DFT results

[r2SCAN+rVV10] trigonal AlBN2 (P3m1, No. 156), (11-20) surface plane, slab thickness = 5.7 Å (remark: doubtful: it includes the strain energy of another functional's geometry): E_surf = 1.01 J m⁻²
[MACE-MPA-0+D3(BJ) (machine-learned potential)] GaAlN2 (P3m1), (11-20) surface, 9.4 Å film: E_surf = 2.22 J m⁻²
[r2SCAN] half-Heusler TiNiSi, (110) surface plane, slab thickness = 5.9 Å (remark: doubtful: it includes the strain energy of another functional's geometry): E_surf = 2.57 J m⁻²
[r2SCAN+rVV10] RuO2 (P42/mnm), (001) surface, 4.6 Å film (remark: doubtful: it includes the strain energy of another functional's geometry): E_surf = 2.53 J m⁻²
[PET-MAD-S 1.6 (machine-learned potential)] alpha-cristobalite GeO2 (P4_12_12, No. 92), (001) surface plane, slab thickness = 7.2 Å: E_surf = 1.66 J m⁻²
[MACE-MPA-0 (machine-learned potential)] rhombohedral Ga4P2AsSb (R3m, No. 160), (11-20) surface plane, slab thickness = 8.0 Å: E_surf = 0.50 J m⁻²
[PET-MAD-S 1.6 (machine-learned potential)] trigonal Ta2NbC3 (P-3m1, No. 164), (10-10) surface plane, slab thickness = 5.5 Å: E_surf = 3.60 J m⁻²
[EAM (force field)] tetragonal CoAgAl2 (P4mm, No. 99), (110) surface plane, slab thickness = 9.0 Å: E_surf = 0.97 J m⁻²